Computed values

When Au2HfTe3 (space group C2/m, No. 12) is calculated with r²SCAN+rVV10, the hole mass (along b) is 0.21 m_e, the hole mass (at 25° from [101]) is 0.75 m_e and the hole mass (at 25° from [10−1]) is 3.3 m_e. When KPaUO6 (space group Imma, No. 74) is calculated with r2SCAN, the hole mass (along b) is 2.0 m_e, the hole mass (along a) is 2.5 m_e and the hole mass (along c) is 3.6 m_e. We ran r2SCAN on ZnIn2SnO6 (space group R3, No. 146) and found that its hole mass (in the ab plane) is 3.8 m_e and its hole mass (along c) is 4.6 m_e. When SrPdP2O7 (space group Imma, No. 74) is calculated with r2SCAN, the hole mass (along a) is 0.33 m_e. We ran r²SCAN+rVV10 on CsBCl4 (space group P42/nmc, No. 137) and found that its hole mass (in the ab plane) is 2.2 m_e and its hole mass (along c) is 3.6 m_e. When MgThSe3 (space group Cmcm) is calculated with r2SCAN, the hole mass (along c) is 0.20 m_e, the hole mass (along a) is 0.79 m_e and the hole mass (along b) is 1.0 m_e. We ran r²SCAN+rVV10 on KInSiS4 (space group Cmcm) and found that its hole mass (along c) is 0.60 m_e and its hole mass (along a) is 12 m_e. When LiGeCl3 (space group R3m, No. 160) is calculated with r²SCAN+rVV10, the hole mass (in the ab plane) is 3.6 m_e and the hole mass (along c) is 7.8 m_e. We ran r²SCAN+rVV10 on PbN2I2 (space group C2/m, No. 12) and found that its hole mass (along a) is 1.2 m_e, its hole mass (along b) is 1.5 m_e and its hole mass (along c) is 35 m_e. When Ag2Zn(SCN)4 (space group C2/c, No. 15) is calculated with r2SCAN, the hole mass (at 19° from c) is 5.4 m_e, the hole mass (at 19° from the normal to the bc plane) is 5.8 m_e and the hole mass (along b) is 16 m_e. When Ti3Pd4Sb4 (space group I-42m) is calculated with r2SCAN, the hole mass (in the ab plane) is 0.66 m_e and the hole mass (along c) is 5.7 m_e. When Li2PdO3 (space group C2/m, No. 12) is calculated with r2SCAN, the hole mass (along a) is 2.1 m_e, the hole mass (along b) is 2.4 m_e and the hole mass (normal to the ab plane) is 6.5 m_e. We ran r2SCAN on Rb5TlF6 (space group C2/m, No. 12) and found that its hole mass (at 4° from [10−1]) is 4.2 m_e, its hole mass (along b) is 18 m_e and its hole mass (at 4° from [101]) is 18 m_e. We ran r2SCAN on Pm(SO4)F (space group Pnma, No. 62) and found that its hole mass (along a) is 9.5 m_e, its hole mass (along c) is 14 m_e and its hole mass (along b) is 27 m_e. We ran r²SCAN+rVV10 on Ge2As2Te5 (space group P-3m1, No. 164) and found that its hole mass (in the ab plane) is 0.21 m_e and its hole mass (along c) is 0.17 m_e. When NaTl5I6 (space group C2/m, No. 12) is calculated with r²SCAN+rVV10, the hole mass (at 8° from c) is 0.52 m_e, the hole mass (along b) is 0.85 m_e and the hole mass (at 8° from the normal to the bc plane) is 1.2 m_e.